Computed values

Co4Er4BC3 (space group Fmmm) | MACE-MPA-0 (machine-learned potential) | cell volume per atom: 15.0 A^3/atom
RuAl2 (space group I4/mmm) | DFT (PBEsol) | cell volume per atom: 13.7 A^3/atom
ZrTi5 (space group P-62m) | EAM (force field) | cell volume per atom: 18.6 A^3/atom
SrZn2Sb2O8 (space group P-3) | DFT (PBEsol) | cell volume per atom: 17.1 A^3/atom